Simulation summary

crystal & symmetry & system & functional & remark & result & experiment \\
\hline
Pd2TeSe3 & P21 & +1% uniaxial strain along [001] & PBE & - & N(E) within ~0.4 eV of EF 0.563 states/eV per atom & - \\
monoclinic In₄Al₂Sb₂PN₃ & Pm & - & PBE & doubtful & N(E) within ~0.4 eV of EF 0.145 states/eV per atom & - \\
La3TiAl2O9 & Cmmm & +1.6% biaxial strain in the (001) plane & WC & - & N(E) within ~0.4 eV of EF 0.241 states/eV per atom; electron spin polarization in an energy window around EF 45.81 %; largest local magnetic moment (spin contribution) 0.658 μ_B & - \\
tetragonal Sr₂NiWO₆ (strontium nickel tungstate) & P4/mcc & - & LDA & not the ground state; doubtful: the average over energy may be far from the value at the Fermi level itself, and can even change the other way & N(E) within ~0.4 eV of EF 0.293 states/eV per atom & - \\
Pb3Si3C4Ge2 & P3m1 & -2% uniaxial strain along [1-100] & LDA & - & N(E) within ~0.4 eV of EF 0.185 states/eV per atom & - \\
Ti3Nb2Al3 & P63/mcm & -1.5% biaxial strain in the (10-10) plane & vdW-DF-C09 & - & N(E) within ~0.4 eV of EF 0.860 states/eV per atom & - \\
monoclinic vanadium tungsten titanium oxide (V₂WTiO₈) & Pm & - & revTPSS & - & N(E) within ~0.4 eV of EF 0.335 states/eV per atom; electron spin polarization in an energy window around EF 71.07 %; largest local magnetic moment (spin contribution) 1.533 μ_B & - \\
orthorhombic Ti-Pt-Al compound Ti₄PtAl₇ & Pmmm & - & PBE & - & N(E) within ~0.4 eV of EF 0.572 states/eV per atom & - \\
WP2 & Pa-3 & - & PBE & - & N(E) within ~0.4 eV of EF 1.295 states/eV per atom; E − E(C2/m) 748.2 meV/atom & - \\
orthorhombic Mn (elemental manganese) & Fmmm & - & vdW-DF2 & - & N(E) within ~0.4 eV of EF 1.589 states/eV per atom; largest local magnetic moment (spin contribution) 1.533 μ_B & Mn (γ): ordered moment 2.4 μB (for Mn, antiferromagnetic) \\
hexagonal Mg₂Ni & P6₂22 & at 20 GPa & r2SCAN & - & N(E) within ~0.4 eV of EF 0.396 states/eV per atom & - \\
FePt3 & P4/mmm & - & PBEsol & - & N(E) within ~0.4 eV of EF 0.948 states/eV per atom; largest local magnetic moment (spin contribution) 3.225 μ_B & FePt3 (Cu3Au type, Pm-3m): ordered moment 3.3 μB (for Fe, atomically ordered, neutron diffraction) \\